First-principles data

## perovskite KZnF₃ in Pm3̄m, cubic
PET-OMat-S (machine-learned potential) results
longitudinal sound velocity v_l (polycrystalline): 5.470 km s⁻¹
transverse sound velocity v_t of the polycrystalline aggregate: 2.919 km s⁻¹
Debye characteristic temperature from elastic data: 401.9 K
lab value: longitudinal speed of sound 5.733 km/s (perovskite, 295 K, Hill average of measured single-crystal constants, ultrasonic pulse), transverse speed of sound 3.121 km/s (cubic perovskite, 295 K, isotropic Hill average of measured single-crystal elastic constants, ultrasonic pulse), Debye temperature 437.3 K (cubic perovskite, 295 K, from elastic constants, from Hill-average sound velocities, ultrasonic pulse)

## half-Heusler ZrCoAs
SevenNet-0 (machine-learned potential) results
longitudinal sound velocity v_l (polycrystalline): 5.121 km s⁻¹
transverse sound velocity v_t of the polycrystalline aggregate: 2.253 km s⁻¹
Debye characteristic temperature from elastic data: 295.3 K

## rock-salt HfB
PET-OMat-S (machine-learned potential) results
longitudinal sound velocity v_l (polycrystalline): 4.828 km s⁻¹
transverse sound velocity v_t of the polycrystalline aggregate: 2.830 km s⁻¹
Debye characteristic temperature from elastic data: 387.1 K

## zinc-blende CdTe in F-43m
bond-order (force field) results
longitudinal sound velocity v_l (polycrystalline): 3.149 km s⁻¹
transverse sound velocity v_t of the polycrystalline aggregate: 1.641 km s⁻¹
Debye characteristic temperature from elastic data: 168.7 K
lab value: longitudinal speed of sound 3.4 km/s (zincblende, 300 K), transverse speed of sound 1.7 km/s (zincblende, 300 K), Debye temperature 160 K (cubic)